{"compound": "gas-phase reaction Hf(CH3O)3Cp + cyclo[NHSiH2NHSiH2] → Hf(cyclo[NSiH2NHSiH2])(CH3O)2Cp + CH3OH", "system": "second reactant: a molecular model of a silazane ring of two Si; surface modeled: silicon nitride", "method": "ωB97X-D3(BJ)", "remark": "a structure keeps a stray imaginary mode", "ΔS of reaction at 1 bar and 298 K [J/(mol K)]": -15.0, "zero-point vibrational energy contribution to the heat of reaction [kJ mol⁻¹]": 1.1}
{"compound": "reaction Co(iPr-amd)2* → Co(iPr-amd)* + iPr-amd* on Al/Co-terminated CoAl(110)", "system": "iPr-amd: N,N'-diisopropylacetamidinate", "method": "r²SCAN+rVV10//rev-vdW-DF2", "remark": "this method puts whole depositions too far uphill; the energy of spin polarization is rev-vdW-DF2's; the program warned about an electronic state; may be off by tenths of an eV, from the treatment of spin; may be bound too weakly, as this method favours another spin; the slab's lower magnetic state isn't used", "reaction energy for separately adsorbed reactants and products [eV]": -1.50}
{"compound": "D022 Al3Ti(112) with 8.2 O atoms per nm², deposited at random and annealed", "system": "averaged over 2 configurations, surface cell area 110 Å²", "method": "PBEsol + Boltzmann transport", "remark": "the same calculation in r2SCAN missed its lab check on pure metals", "fraction of drift momentum lost in surface scattering, 1 - p (0 if specular)": 0.963, "direction-averaged (ρ − ρ_bulk)·d per surface of a thick film [μΩ cm nm]": 24.28, "one surface's contribution to (ρ − ρ_0)d in a thick film with current along [11-1] [μΩ cm nm]": 29.77, "one surface's contribution to (ρ − ρ_0)d in a thick film with current along [1-10] [μΩ cm nm]": 18.77}
{"compound": "a-In–Ga–Zn–O with cation ratio In:Ga:Zn = 1:2:1", "system": "O atom (bonded to 1 In and 2 Ga; 2.99 Å from the defect) at interstitial H (charge -1; as H on metal; nearest metals Zn at 1.7 Å, In at 2.0 Å, In at 2.6 Å, Zn at 3.0 Å and Ga at 3.1 Å)", "method": "HSE06 on r²SCAN geometries", "remark": "such values missed their lab check; a learned potential made the glass; usually not the lowest form at this charge", "C_Q(¹⁷O) [MHz]": 4.94}
{"compound": "reaction CH3C* → CH3* + C* on Si-terminated ZrSi2(021) (axes c < a < b)", "method": "RPBE//rev-vdW-DF2", "forward barrier E_a,fwd, referenced to the adsorbed reactant [eV]": 1.54}
{"compound": "bare AlN(10-10)", "system": "etch step HCl(g) → Cl (on 1 Al) + H (on 1 N) (HCl splitting its H-Cl bond, starting over Al and N), 0.93 nm² cell", "method": "r²SCAN+rVV10", "remark": "charges from the smooth valence density", "net Bader charge on the atoms originating from the gas, with the products adsorbed [e]": -0.37}
{"compound": "Mo2N", "space_group": "I41/amd", "system": "silver diffusion via vacancies, Mo-site species + V_Mo pair, chemical-potential range cut off by elemental precipitation or spontaneous vacancies, stability against other compounds not imposed", "method": "optB86b-vdW on r²SCAN geometries", "remark": "the same calculation in r2SCAN missed its lab check; the host's order may not be its lowest; the perfect host can distort, which makes this less sure; may not be converged with the cell's size; diffusion in real samples may be far faster", "Q with thermal equilibrium vacancies (Mo-rich limit) [eV]": 3.34, "Q with thermal equilibrium vacancies (N-rich limit) [eV]": 3.09}
{"compound": "gaseous ZnH(NEtMe)", "system": "name: (ethylmethylamido)hydridozinc", "method": "ωB97M-V without VV10//ωB97X-D3(BJ)", "remark": "not checked against measurements", "α_iso (static, electronic) [Å³]": 11.2}
{"compound": "Ti-alloyed polar Pca2₁ HfO2 with Ti on 6.25% of cation sites", "system": "biaxially strained (+1%) (111) film, one Hf30Ti2O64 special quasi-random supercell, monodomain state, direction 1 the long axis and direction 3 the polar axis, with P measured from fluorite", "method": "r²SCAN+rVV10", "remark": "not checked against measurements", "elastic stiffness constant C44 [GPa]": 92, "elastic stiffness constant C55 [GPa]": 78, "elastic stiffness constant C66 [GPa]": 128}
{"compound": "gas-phase reaction GeMe3(NHEt) → GeMe3 + NHEt", "method": "ωB97M-V//PBE0-D3(BJ)", "remark": "not checked against measurements", "bond dissociation energy at 298 K (as an enthalpy) [kJ mol⁻¹]": 339.5, "reaction Gibbs free energy at 298 K and 1 bar [kJ mol⁻¹]": 287, "reaction Gibbs free energy at 500 K and 1 bar [kJ mol⁻¹]": 250, "reaction Gibbs free energy at 700 K and 1 bar [kJ mol⁻¹]": 213}
{"compound": "BCl + F channel of gas-phase BFCl dissociation", "method": "r²SCAN-D4//ωB97X-D3(BJ)", "remark": "not checked against measurements", "dissociation energy at 0 K [eV]": 5.77}
{"compound": "all-amorphous Al2O3-on-In3GaZn2O8 stack", "system": "Al atom (bonded to 5 O at 1.79 to 1.94 Å; 2.3 Å from the defect's centre; 5.5 Å into the amorphous Al2O3 from the interface) at an O vacancy (charge 0; 4.2 Å into the amorphous Al2O3 from the interface) in a stack", "method": "PBEsol ΔSCF on HSE06 geometries", "remark": "atoms' shifts narrowly missed their lab check; one small model of the interface; the frozen core made Al's shifts 12% off in test molecules", "defect-induced shift in the Al 2p binding energy of the same atom [eV]": -0.20, "Al 2p binding-energy shift excluding final-state screening, vs. the same atom with no defect [eV]": -0.08, "core-hole screening contribution to the Al 2p shift with respect to the same atom in the absence of the defect [eV]": -0.12}
{"compound": "one Ir adatom on 6% biaxially tensile-strained free-standing monolayer 1H-MoS2 with two S vacancies, one on each face, as near as they can be", "system": "in its adsorbed configuration", "method": "r²SCAN+rVV10", "remark": "this method missed its lab check", "distance from the sheet's mid-plane [Å]": 0.58}
{"compound": "pseudomorphic Zn on single-layer WS2", "method": "r²SCAN+rVV10", "remark": "this method missed its lab check on wetting", "ΔE per atom for adding monolayer 1 from unstrained bulk metal (< 0 for wetting) [eV]": 0.98, "incremental formation energy per atom of layer 2 vs. unstrained bulk metal [eV]": 0.27, "incremental formation energy per atom of layer 3 vs. unstrained bulk metal [eV]": 0.21, "energy per unit area to cover the bare substrate with one monolayer taken from the bulk metal [J m⁻²]": 1.81, "binding energy per atom of the first monolayer relative to free atoms (positive = bound) [eV]": 0.70}
{"compound": "Ru", "space_group": "P63/mmc", "system": "Ni substituting for Ru at the basal ⟨a⟩ edge dislocation, dislocation with 1/3⟨11-20⟩ Burgers vector on the (0001) slip plane, line parallel to ⟨1-100⟩, supercell length 9.3 Å per defect along the line", "method": "r²SCAN on PBEsol geometries", "remark": "this method missed its lab check in other metals", "segregation energy to the dislocation, sign chosen so that positive means attraction [eV]": 0.89}
{"compound": "In-doped wurtzite Al0.83Sc0.17N with In on 4.17% of cation sites", "system": "zero stress, one Al38Sc8In2N48 SQS supercell, best unconstrained minimum-energy path found for switching 48 f.u.", "method": "HSE06 on r²SCAN+rVV10 geometries", "theoretical E_g (at the transition state) [eV]": 4.39}